At the PET-MAD-S 1.6 (machine-learned potential) level, MgSnP (R-3m) shows a second-order elastic constant C44 of 21.18 GPa, a Poisson's ratio ν_H in the Hill approximation of 0.284, a longitudinal wave velocity of the polycrystalline aggregate of 4.909 km s⁻¹, a shear sound speed (polycrystalline) of 2.698 km s⁻¹ and a Debye temperature from elastic constants of 300.8 K. According to DFT-HSE06, a neutral vacancy on the Nb sublattice (5-fold site) in BaNb₅O₈ (P4/m) (28-atom host supercell) has an electronic density of states near the Fermi level (within about 0.4 eV) of 0.143 states/eV per atom. At the OFR2 level, neutral interstitial O in CaTi₂IrO₈ (Cmmm) (vs. pure elements, 24 atoms/cell) (remark: doubtful: it includes the strain energy of another functional's geometry) shows a defect formation enthalpy ΔH_f of 0.9 eV. At the DFT-r2SCAN level, a (101̄0)-oriented surface of PtAu (P6₃/mmc) (thickness t = 12.1 Å) shows a work function of 5.5 eV. According to DFT-PBEsol, TaNi₆Al (P4/mmm) has an average volume per atom of 11 Å³/atom. At the DFT-PBEsol level, a neutral vacancy on the Nb sublattice in Nb₂PtNi (I4/mmm) (vs. pure elements, 36 atoms/cell) shows a defect formation enthalpy ΔH_f of 2.3 eV. According to HISS+SOC, TaWMo (I4mm) has a calculated energy band gap of 0.0 eV. According to PET-OMAD-S (machine-learned potential), a neutral S vacancy (site 3 of 6) in SnPtS3Te (Cm) (24-atom cell, from the pure elements) (remark: doubtful: it includes the strain energy of another functional's geometry) has a defect formation enthalpy ΔH_f of 1.7 eV. According to BLYP, Ru₃Ga₂Al (Cmmm) (remark: doubtful: it includes the strain energy of another functional's geometry) has a heat of formation of -0.2 eV atom⁻¹. At the r2SCAN+D3(BJ) level, a (101̄1)-oriented surface of Ti₂N (P3̄1m) (thickness t = 6.5 Å) shows a work function of 2.9 eV. At the DFT-PBEsol level, an In-for-Ir substitution in IrRh₂Ni₅ (I4/mmm) (1/4 substitution) shows an a-axis lattice constant of 5.174 Å, a cell parameter along the c axis of 7.129 Å, an average of the 12 shortest interatomic distances from the doping site of 2.615 Å and a relative variation of the volume per atom of 1.351 %. At the DFT-r2SCAN level, a (110)-oriented surface of Co₅Pt₄Ni₄ (I4/m) (thickness t = 13.0 Å) shows a work function of 4.5 eV. According to DFT-r2SCAN, a (112̄0)-oriented surface of Zr₂TaC₂N (P3m1) (thickness t = 9.7 Å) has a surface formation energy of 3.1 J/m2. At the r2SCAN+SOC level, a (110)-oriented surface of YB₆ (Pm3̄m) (thickness t = 8.6 Å) shows a calculated energy band gap of 0.0 eV. According to DFT-PBEsol, K₂MnH₆ (Fm3̄m) has a heat of formation of -0.1 eV atom⁻¹. According to DFT-r2SCAN, AuSn2 (C2/c) has an a-axis lattice constant of 8.270 Å, a length of lattice vector b of 7.993 Å, a cell parameter along the c axis of 5.369 Å, a crystallographic density D_x of 10.08 g/cm³, a mean nearest-neighbour (NN) spacing of 2.790 Å and a β angle of the conventional unit cell of 126.3 °. Experimentally, AuSn2 (ε, orthorhombic, Pbca) has a density of 10.07 g/cm³.